DFT results

Within HSE06-D3(BJ)//r2SCAN+rVV10, the reaction N-H* + MoO2Cl2 → N-MoO2Cl* + HCl at a full inhibitor layer of butyltrihydroxysilane (bound by Si(nBu)(OH)3 + NH2* → SiC4H11O3* + NH3; 3.4 per nm²) on amorphous Si3N4 film surface with NH2 and NH site densities of 4.3 and 4.3 nm⁻², respectively (1.16 nm² of surface per supercell) (remark: not checked against measurements; an unconfirmed saddle; its edge-sharing tetrahedra may be unusually reactive; one patch of a glass that a learned potential made; the slab has a lower form) is found to have a saddle-point energy relative to the isolated reactants of 1.61 eV and a transition-state energy relative to the adsorbed state of 2.19 eV.
The reaction O-H* + MoCp2H2 → O-MoH(C5H5)2* + H2 (MoCp2H2 = bis(cyclopentadienyl)dihydridomolybdenum) at a full inhibitor layer of (dimethylamino)trimethylsilane (bound by SiMe3(NMe2) + H* → SiC3H9* + C2H7N; 2.8 per nm²), less one molecule per cell, on amorphous SiO2 with 4.1×10¹⁴ OH/cm² (1.45 nm² of surface per supercell) was studied in r2SCAN+rVV10 (remark: not checked against measurements; a spectator ligand has slipped on or left its metal; one patch of a glass that a learned potential made; the slab has a lower form), where its saddle-point energy relative to the isolated reactants equals 1.76 eV, its transition-state energy relative to the adsorbed state equals 2.47 eV and its increase in TS energy caused by the inhibitor, relative to the uninhibited surface, each at its best site equals 1.56 eV.
Within optB88-vdW//r2SCAN+rVV10, the reaction SiH2(NEt2)2 → SiH(NEt2)2* + H* (SiH2(NEt2)2 = bis(diethylamino)silane) at a full inhibitor layer of butanethiol (bound by BuSH → C4H9* + S* + ½ H2; 2.7 per nm²) on bare W(110) (1.48 nm² cell) (remark: not checked against measurements; the inhibitors move aside, over an unknown barrier; the top may be a constrained point on the way into the layer) is found to have a saddle-point energy relative to the isolated reactants of -0.06 eV and an increase in TS energy caused by the inhibitor, relative to the uninhibited surface, each at its best site of 3.24 eV.
Within ωB97M-V//r2SCAN+rVV10, the reaction [C4H9O3P]H* + HfCp(NMe2)3 → [C4H9O3P]Hf(C5H5)(NMe2)2* + HNMe2 (HfCp(NMe2)3 = (cyclopentadienyl)tris(dimethylamido)hafnium) at a full inhibitor layer of butylphosphonic acid (bound by BuPO3H2 + OH* → PC4H10O3* + H2O; 3.3 per nm²), less one molecule per cell, on amorphous HfO2 with 6.7×10¹⁴ OH/cm² (1.19 nm² of surface per supercell) (remark: not checked against measurements; from a constrained structure, not a true saddle; one patch of a glass that a learned potential made) is found to have a saddle-point energy relative to the isolated reactants of -0.89 eV and a transition-state energy relative to the adsorbed state of 0.44 eV.